Computed values

At the vdW-DF2 level, Pb substituting for In (site 1 of 5) in Cu11In9 (space group P2/m) (1 in 18) shows a density of states within about 0.4 eV of the Fermi energy of 0.265 states/eV per atom.
According to DFT-PBEsol, V_{Sc} (q = 0) (next to 6 Al, 2 Ir and 6 Sc) in Al₃IrSc₄ (space group Pmmm, no. 47) (32-atom cell) has a density of states within about 0.4 eV of the Fermi energy of 0.482 states/eV per atom.